PET-MAD-S 1.6 (machine-learned potential) run on TiVCo2Si2 (titanium vanadium cobalt silicide) [Pmn2_1], +1.5% biaxial strain in the (001) plane finished: elastic strain energy = 5.449 meV/atom, mean in-plane normal stress in the tension-positive convention = 4.677 GPa
GGA-PBEsol run on MgTiGeO5 [Amm2], +4.5% biaxial strain in the (100) plane, other dimensions held finished: elastic strain energy = 52.16 meV/atom, mean in-plane normal stress in the tension-positive convention = 14.93 GPa
GGA-PBEsol run on monoclinic zirconium oxide [P2_1/c], -1% biaxial strain in the (001) plane finished: elastic strain energy = 2.992 meV/atom, mean in-plane normal stress in the tension-positive convention = -4.076 GPa
GGA-PBEsol run on HfZr2TiO8 (hafnium zirconium titanium oxide) [P-42m], +1.5% uniaxial strain along [001] finished: elastic strain energy = 2.177 meV/atom, uniaxial stress σ (positive in tension) = 4.450 GPa
GGA-PBEsol run on BaTiO3 (barium titanium oxide) [Amm2], -0.8% biaxial strain in the (001) plane finished: elastic strain energy = 2.048 meV/atom, mean in-plane normal stress in the tension-positive convention = -2.964 GPa
GGA-PBE run on intermetallic TaNbV [Imma], -2.25% biaxial strain in the (001) plane finished: elastic strain energy = 15.13 meV/atom, mean in-plane normal stress in the tension-positive convention = -6.344 GPa
MACE-MPA-0 (machine-learned potential) run on MoS2, sheet, +0.5% biaxial strain in its plane finished: elastic strain energy = 0.899 meV/atom, average in-plane stress (tensile positive) = 0.956 N/m
MACE-MPA-0 (machine-learned potential) run on Ti2V2Si3Ge [Pm], -1.2% uniaxial strain along [100] finished: elastic strain energy = 1.758 meV/atom, uniaxial stress σ (positive in tension) = -3.333 GPa
PET-OMat-S (machine-learned potential) run on V5B2Si T2 phase, -1.6% biaxial strain in the (100) plane finished: elastic strain energy = 9.166 meV/atom, mean in-plane normal stress in the tension-positive convention = -8.359 GPa
CHGNet 0.3.0 (machine-learned potential) run on cubic CsSnBr3 [Pm-3m], +2.4% biaxial strain in the (001) plane finished: elastic strain energy = 3.536 meV/atom, mean in-plane normal stress in the tension-positive convention = 0.584 GPa
LDA run on rock salt sodium fluoride, +1.5% biaxial strain in the (111) plane finished: elastic strain energy = 1.474 meV/atom, mean in-plane normal stress in the tension-positive convention = 1.371 GPa
PET-OMat-S (machine-learned potential) run on intermetallic IrCo2 [P3m1], -2% biaxial strain in the (0001) plane finished: elastic strain energy = 14.36 meV/atom, mean in-plane normal stress in the tension-positive convention = -9.603 GPa